Relaxed structures from a DFT study of S on P's site at the In core of the 90° Shockley partial in InP (F-43m)

They can include metastable forms and reference structures, such as a clean host or a free molecule. Learned potentials proposed many of the starting structures, and made any amorphous part.

The defect in the dipole's cell (In288P287S, charge +3), relaxed in r2SCAN:
576
Lattice="20.4103 -20.5032 0.021 22.9027 20.5032 -0.0398 0 0 16.707" pbc="T T T"
In 23.616 -16.655 0.017
In 18.694 -13.241 0.012
P 11.412 -10.675 0.025
In 21.084 -9.825 0.004
P 28.301 -7.254 -0.003
In 8.961 -6.365 0.018
In 30.701 -6.42 0.02
P 30.781 -3.858 0.005
P 37.693 -3.927 -0.001
P 8.88 -3.789 0.02
In 3.965 -2.987 0.015
In 1.117 0.425 0.008
In 8.3 0.412 0.049
P 36.878 2.934 -0.006
In 24.485 3.871 -0.018
P 17.412 6.44 -0.006
P 24.593 6.424 -0.009
P 31.877 6.358 0.04
In 34.302 7.242 -0.005
In 19.823 7.279 -0.011
In 27.017 7.27 -0.001
P 12.65 9.806 -0.014
P 19.831 9.827 0
P 27.053 9.833 -0.006
In 15.046 10.642 0.03
In 22.231 10.691 -0.011
In 29.473 10.687 0.009
P 22.181 13.248 -0.016
P 29.45 13.258 -0.011
In 17.393 14.031 -0.005
In 24.585 14.1 -0.019
P 24.459 16.658 -0.035
In 19.639 17.493 -0.03
P 3.554 -0.444 0.079
In 31.864 3.779 0.113
P 15.006 13.184 0.086
In 33.185 -3.082 0.288
P 33.934 -0.613 0.902
P 36.007 -0.628 1.743
In 11.512 0.653 1.946
In 12.659 -6.351 2.041
P 12.726 -3.759 1.958
In 15.234 -3.004 2.043
P 30.049 -0.495 2.002
In 25.385 0.449 1.985
In 40.852 0.447 2.041
In 9.046 7.318 2.045
P 22.851 20.055 2.049
P 17.63 -17.508 2.09
In 20.038 -16.649 2.097
P 19.913 -14.097 2.094
P 27.081 -14.054 2.071
In 15.026 -13.276 2.102
In 22.314 -13.241 2.094
P 15.033 -10.694 2.097
P 22.285 -10.686 2.086
P 29.445 -10.656 2.079
In 31.857 -9.881 2.087
In 10.205 -9.784 2.118
In 17.459 -9.837 2.097
In 24.681 -9.821 2.087
P 17.517 -7.266 2.099
P 24.721 -7.268 2.08
P 31.844 -7.349 2.09
P 10.218 -7.191 2.108
In 19.944 -6.416 2.088
In 27.117 -6.414 2.081
P 20.097 -3.852 2.088
P 27.225 -3.859 2.07
P 5.23 -3.815 2.113
In 36.515 -3.139 2.102
In 22.526 -2.975 2.073
In 29.622 -3.034 2.09
In 7.647 -2.924 2.145
P 15.753 -0.455 2.091
P 22.938 -0.433 2.051
In 4.813 0.432 2.133
In 18.223 0.433 2.079
P 4.399 2.975 2.076
P 18.467 2.983 2.069
P 25.698 2.994 2.057
P 11.367 3.145 2.063
In 35.543 3.716 2.081
In 28.158 3.825 2.069
In 6.745 3.911 2.055
In 13.78 3.943 2.119
In 20.886 3.857 2.068
P 35.504 6.314 2.071
P 20.989 6.41 2.079
P 28.234 6.391 2.08
P 13.827 6.466 2.08
In 30.67 7.232 2.132
In 16.239 7.27 2.095
In 23.398 7.282 2.079
P 16.239 9.808 2.112
P 23.43 9.839 2.08
P 30.696 9.815 2.098
In 18.634 10.665 2.091
In 25.843 10.697 2.081
P 18.583 13.214 2.092
P 25.812 13.26 2.073
In 20.97 14.085 2.075
In 28.227 14.122 2.08
P 20.839 16.641 2.058
In 23.225 17.508 2.052
In 34.226 -6.53 2.221
P 7.296 -0.368 2.247
P 33.031 2.885 2.25
P 34.165 -3.996 2.409
In 32.352 0.418 2.649
P 12.338 -0.495 4.017
In 28.828 0.431 4.033
In 37.088 0.427 3.993
In 11.594 -2.989 4.122
P 26.441 -0.438 4.121
P 39.571 -0.437 4.059
In 21.76 0.439 4.148
P 36.853 2.97 4.15
In 39.292 3.835 4.133
In 24.491 3.857 4.145
P 10.246 6.531 4.137
P 24.441 16.649 4.144
In 19.64 17.527 4.134
P 21.232 -17.522 4.184
In 23.623 -16.657 4.19
P 16.276 -14.109 4.183
P 23.505 -14.107 4.182
In 18.694 -13.253 4.181
In 25.89 -13.241 4.179
P 11.415 -10.686 4.198
P 18.677 -10.692 4.178
P 25.853 -10.695 4.174
In 28.242 -9.852 4.171
In 13.83 -9.788 4.178
In 21.088 -9.837 4.175
P 21.14 -7.278 4.169
P 28.246 -7.317 4.172
P 13.857 -7.198 4.161
In 30.659 -6.582 4.184
In 16.305 -6.379 4.176
In 23.545 -6.408 4.167
In 9.014 -6.274 4.204
P 30.64 -4.062 4.163
P 23.686 -3.852 4.159
P 37.705 -3.901 4.203
P 16.418 -3.8 4.174
P 9.037 -3.658 4.213
In 3.938 -2.993 4.19
In 18.894 -2.984 4.164
In 26.091 -2.983 4.155
P 3.562 -0.445 4.173
P 19.302 -0.439 4.196
In 1.145 0.432 4.151
In 14.704 0.467 4.23
P 29.351 2.949 4.179
P 14.929 3.003 4.159
P 22.062 2.987 4.152
P 7.861 3.108 4.168
In 17.334 3.86 4.172
In 10.213 4.014 4.204
P 31.873 6.349 4.244
P 17.405 6.405 4.179
P 24.602 6.418 4.159
In 34.304 7.227 4.166
In 12.652 7.313 4.173
In 19.808 7.263 4.171
In 27.026 7.276 4.164
P 12.642 9.842 4.171
P 19.826 9.812 4.175
P 27.07 9.845 4.164
In 15.053 10.628 4.21
In 22.224 10.682 4.169
In 29.492 10.718 4.178
P 22.175 13.238 4.163
P 29.496 13.302 4.164
In 17.396 14.05 4.186
In 24.576 14.093 4.158
In 31.847 3.77 4.332
P 15.027 13.162 4.262
In 8.354 0.595 4.412
In 32.926 -3.118 4.488
P 32.251 -0.631 5.127
In 10.818 0.599 5.747
P 30.171 -0.628 5.944
P 36.126 -0.5 6.138
In 40.825 0.431 6.149
P 17.526 -7.257 6.248
P 20.101 -3.852 6.24
In 29.582 -3.12 6.236
In 22.527 -2.978 6.244
P 22.928 -0.437 6.232
In 25.344 0.463 6.229
P 11.429 3.048 6.2
P 25.676 3.005 6.243
In 20.892 3.848 6.246
In 28.121 3.855 6.239
P 13.833 6.439 6.241
In 9.047 7.318 6.237
In 23.402 7.271 6.249
P 25.797 13.24 6.245
In 20.974 14.097 6.248
In 28.209 14.094 6.247
P 20.836 16.655 6.226
In 23.223 17.521 6.23
P 22.863 20.073 6.196
P 17.606 -17.52 6.266
In 20.021 -16.664 6.272
P 19.902 -14.108 6.273
P 27.078 -14.057 6.284
In 22.304 -13.251 6.271
In 15.069 -13.232 6.271
P 15.051 -10.663 6.261
P 22.277 -10.695 6.267
P 29.444 -10.652 6.265
In 31.853 -9.86 6.285
In 10.209 -9.785 6.286
In 17.475 -9.821 6.261
In 24.671 -9.829 6.261
P 24.707 -7.277 6.26
P 31.844 -7.326 6.296
P 10.223 -7.192 6.288
In 19.952 -6.411 6.252
In 27.105 -6.439 6.261
In 12.664 -6.335 6.275
P 5.195 -3.852 6.27
P 27.188 -3.89 6.256
P 12.735 -3.741 6.291
In 36.508 -3.047 6.275
In 7.598 -2.939 6.285
In 15.238 -2.934 6.293
P 6.993 -0.439 6.329
In 4.619 0.426 6.306
In 18.119 0.436 6.3
P 4.372 2.982 6.271
P 18.48 2.977 6.256
In 35.638 3.84 6.279
In 6.728 3.903 6.278
In 13.809 3.9 6.258
P 20.994 6.404 6.255
P 28.223 6.413 6.26
P 35.554 6.401 6.256
In 16.235 7.266 6.273
In 30.657 7.259 6.307
P 16.241 9.807 6.295
P 23.428 9.828 6.254
P 30.693 9.833 6.273
In 18.638 10.658 6.264
In 25.84 10.679 6.253
P 18.594 13.206 6.265
In 34.237 -6.519 6.365
P 15.654 -0.39 6.404
P 33.217 2.94 6.431
P 34.19 -3.979 6.484
In 33.845 0.466 6.821
P 10.549 -0.458 8.079
P 26.634 -0.427 8.242
In 29.126 0.44 8.183
In 37.365 0.403 8.171
In 28.267 -9.794 8.346
P 21.136 -7.265 8.346
P 13.893 -7.242 8.337
In 16.332 -6.411 8.343
In 23.544 -6.398 8.346
P 16.483 -3.852 8.33
P 23.692 -3.837 8.336
In 18.931 -2.996 8.337
In 26.099 -2.954 8.335
In 11.26 -2.936 8.277
P 19.369 -0.461 8.318
P 39.756 -0.453 8.284
In 21.774 0.444 8.313
P 36.878 2.934 8.347
P 7.94 2.976 8.337
P 22.07 2.99 8.334
P 29.384 2.98 8.306
P 14.997 3.109 8.341
In 39.292 3.848 8.327
In 10.282 3.927 8.286
In 17.378 3.915 8.346
In 24.49 3.87 8.334
P 24.595 6.423 8.343
P 10.254 6.462 8.301
In 34.302 7.242 8.348
In 12.654 7.279 8.326
In 19.835 7.292 8.346
P 12.647 9.81 8.338
P 27.048 9.827 8.348
In 22.237 10.697 8.343
P 29.434 13.242 8.343
P 22.181 13.253 8.339
In 17.394 14.033 8.348
In 24.585 14.102 8.335
P 24.453 16.66 8.319
In 19.641 17.495 8.323
P 21.22 -17.524 8.369
In 23.605 -16.653 8.373
P 16.278 -14.096 8.365
P 23.506 -14.098 8.366
In 18.695 -13.242 8.361
In 25.879 -13.192 8.351
P 11.413 -10.676 8.379
P 18.672 -10.681 8.354
P 25.871 -10.649 8.355
In 13.838 -9.816 8.357
In 21.084 -9.826 8.352
P 28.299 -7.248 8.353
In 8.941 -6.383 8.378
In 30.702 -6.419 8.372
P 30.782 -3.856 8.359
P 37.695 -3.925 8.353
P 8.843 -3.819 8.383
In 3.957 -2.986 8.367
P 3.54 -0.443 8.431
In 1.107 0.424 8.364
In 8.165 0.396 8.412
P 31.877 6.358 8.392
P 17.439 6.451 8.355
In 27.017 7.266 8.352
P 19.839 9.838 8.355
In 15.044 10.643 8.383
In 29.467 10.676 8.364
P 15.006 13.186 8.44
In 14.543 0.599 8.532
In 31.863 3.779 8.464
In 33.186 -3.081 8.641
P 33.935 -0.612 9.256
In 12.059 0.584 9.824
P 36.008 -0.627 10.096
P 12.752 -3.727 10.289
In 25.399 0.451 10.331
In 6.707 3.935 10.322
P 17.624 -17.51 10.448
P 19.907 -14.095 10.45
P 27.085 -14.045 10.438
In 22.304 -13.233 10.445
P 15.033 -10.695 10.45
P 22.28 -10.68 10.441
P 29.443 -10.655 10.429
In 31.856 -9.876 10.436
In 17.46 -9.838 10.445
In 24.675 -9.812 10.441
P 17.519 -7.27 10.441
P 24.717 -7.26 10.435
P 31.843 -7.346 10.444
In 19.945 -6.416 10.436
In 27.115 -6.408 10.436
In 12.669 -6.317 10.389
P 20.102 -3.854 10.432
P 27.222 -3.853 10.424
In 22.528 -2.971 10.422
In 29.621 -3.032 10.443
In 15.279 -2.949 10.395
P 15.921 -0.458 10.419
P 30.044 -0.493 10.354
P 22.96 -0.432 10.386
In 18.292 0.431 10.425
In 40.854 0.446 10.4
P 11.407 3.03 10.366
P 18.509 2.983 10.424
P 25.704 2.998 10.411
In 35.542 3.716 10.434
In 28.162 3.828 10.423
In 20.907 3.862 10.426
In 13.776 3.961 10.391
P 35.503 6.313 10.424
P 21.004 6.415 10.433
P 28.238 6.394 10.434
P 13.834 6.485 10.431
In 9.058 7.32 10.365
In 16.245 7.279 10.44
In 23.408 7.287 10.434
P 23.435 9.844 10.434
In 18.637 10.671 10.444
In 25.847 10.699 10.435
P 18.585 13.219 10.446
P 25.812 13.262 10.427
In 20.972 14.088 10.43
In 28.226 14.122 10.433
P 20.839 16.643 10.413
In 23.225 17.509 10.408
P 22.855 20.057 10.415
In 20.028 -16.647 10.455
In 15.025 -13.276 10.454
In 10.21 -9.777 10.472
P 10.229 -7.184 10.459
P 5.224 -3.814 10.466
In 36.515 -3.139 10.456
In 7.642 -2.924 10.511
In 4.761 0.422 10.506
P 4.391 2.972 10.452
In 30.673 7.235 10.486
P 16.242 9.817 10.466
P 30.701 9.818 10.451
In 34.226 -6.528 10.574
P 7.228 -0.363 10.639
P 33.029 2.885 10.603
P 34.165 -3.994 10.763
In 32.349 0.418 11.001
P 12.34 -0.43 12.22
In 37.085 0.427 12.347
In 11.64 -2.908 12.445
P 39.568 -0.439 12.415
In 28.827 0.433 12.389
In 10.325 4.005 12.437
P 21.227 -17.523 12.542
In 23.607 -16.642 12.547
P 16.272 -14.108 12.537
P 23.495 -14.097 12.539
In 18.689 -13.249 12.536
In 25.875 -13.23 12.53
P 18.673 -10.69 12.531
P 25.85 -10.688 12.529
In 28.242 -9.852 12.522
In 13.829 -9.783 12.528
In 21.083 -9.831 12.53
P 21.137 -7.273 12.524
P 28.245 -7.318 12.525
P 13.86 -7.193 12.507
In 30.658 -6.581 12.538
In 16.313 -6.395 12.523
In 23.541 -6.401 12.522
In 9.027 -6.259 12.548
P 30.638 -4.062 12.516
P 16.44 -3.827 12.516
P 23.684 -3.845 12.513
In 3.938 -3.001 12.545
In 18.91 -2.991 12.516
In 26.09 -2.978 12.51
P 19.409 -0.46 12.523
P 26.439 -0.433 12.479
In 1.142 0.429 12.525
In 14.733 0.421 12.461
In 21.833 0.441 12.504
P 14.929 2.981 12.453
P 22.082 2.993 12.512
P 29.352 2.951 12.535
P 36.848 2.969 12.504
S 7.874 3.144 12.511
In 39.286 3.835 12.488
In 17.325 3.851 12.494
In 24.506 3.864 12.503
P 17.408 6.4 12.523
P 24.611 6.424 12.515
P 10.229 6.515 12.469
In 34.305 7.228 12.519
In 12.645 7.314 12.508
In 19.809 7.262 12.517
In 27.033 7.283 12.518
P 12.633 9.842 12.524
P 19.827 9.812 12.526
P 27.076 9.852 12.519
In 22.225 10.682 12.522
In 29.498 10.726 12.53
P 22.175 13.238 12.517
P 29.507 13.313 12.515
In 17.394 14.048 12.54
In 24.577 14.091 12.513
P 24.44 16.648 12.5
In 19.638 17.526 12.489
P 11.416 -10.685 12.552
P 37.704 -3.902 12.558
P 9.07 -3.639 12.557
P 3.559 -0.451 12.566
P 31.874 6.351 12.598
In 15.048 10.626 12.559
P 15.024 13.16 12.616
In 8.412 0.523 12.749
In 31.848 3.771 12.687
In 32.924 -3.118 12.842
P 32.249 -0.631 13.48
In 10.923 0.676 13.987
P 30.17 -0.628 14.3
P 36.123 -0.501 14.491
In 40.818 0.431 14.506
P 11.402 3.108 14.535
In 13.797 3.915 14.497
P 17.602 -17.52 14.619
In 20.014 -16.661 14.628
P 19.897 -14.105 14.628
P 27.088 -14.054 14.62
In 15.067 -13.23 14.625
In 22.296 -13.244 14.631
P 15.049 -10.662 14.613
P 22.272 -10.689 14.622
P 29.446 -10.658 14.614
In 31.853 -9.86 14.642
In 10.212 -9.781 14.639
In 17.475 -9.824 14.618
In 24.667 -9.823 14.615
P 17.527 -7.261 14.606
P 24.704 -7.273 14.613
P 10.228 -7.186 14.635
In 19.952 -6.413 14.612
In 27.104 -6.44 14.615
In 12.666 -6.329 14.619
P 20.105 -3.854 14.601
P 27.187 -3.89 14.61
P 5.21 -3.844 14.624
P 12.737 -3.731 14.627
In 29.581 -3.12 14.59
In 7.62 -2.952 14.621
In 15.25 -3.012 14.633
In 22.532 -2.977 14.604
In 36.506 -3.047 14.629
P 15.778 -0.468 14.598
P 22.944 -0.437 14.612
In 18.247 0.432 14.586
In 25.357 0.465 14.598
P 4.387 2.969 14.604
P 18.47 2.982 14.596
P 25.682 3.008 14.604
In 35.636 3.841 14.634
In 20.893 3.853 14.596
In 28.126 3.858 14.596
P 13.83 6.447 14.584
P 20.993 6.407 14.606
P 28.226 6.417 14.615
P 35.553 6.401 14.61
In 9.062 7.314 14.586
In 16.235 7.27 14.604
In 23.403 7.274 14.602
P 16.239 9.808 14.646
P 23.431 9.831 14.608
P 30.696 9.839 14.626
In 18.637 10.657 14.614
In 25.844 10.684 14.607
P 18.593 13.204 14.618
P 25.805 13.245 14.599
In 20.973 14.095 14.602
In 28.219 14.099 14.598
P 20.835 16.653 14.581
In 23.222 17.519 14.586
P 22.854 20.069 14.559
P 31.843 -7.327 14.65
In 34.236 -6.521 14.719
P 7.064 -0.433 14.714
In 4.662 0.412 14.681
In 6.709 3.925 14.692
In 30.659 7.263 14.662
P 34.189 -3.98 14.838
P 33.216 2.94 14.785
In 33.843 0.465 15.175
P 10.843 -0.362 16.456
In 29.128 0.439 16.542
In 37.36 0.403 16.524
In 11.306 -2.923 16.64
P 39.748 -0.455 16.638
P 26.637 -0.43 16.61
In 10.26 3.969 16.632
P 21.229 -17.524 16.712
P 16.277 -14.095 16.718
P 23.51 -14.1 16.711
In 25.883 -13.195 16.707
P 18.672 -10.68 16.712
P 25.873 -10.652 16.699
In 13.838 -9.818 16.709
In 28.27 -9.801 16.701
P 21.136 -7.265 16.705
P 13.889 -7.241 16.686
In 16.332 -6.424 16.704
In 23.545 -6.399 16.704
P 16.483 -3.858 16.698
P 23.693 -3.839 16.695
In 18.936 -3.001 16.695
In 26.1 -2.956 16.692
P 19.344 -0.458 16.694
In 21.766 0.443 16.684
In 15.09 0.68 16.683
P 7.949 2.978 16.689
P 22.059 2.99 16.689
P 29.385 2.979 16.663
P 14.9 3.149 16.672
In 39.29 3.849 16.682
In 17.364 3.908 16.685
P 10.252 6.488 16.669
In 12.66 7.276 16.68
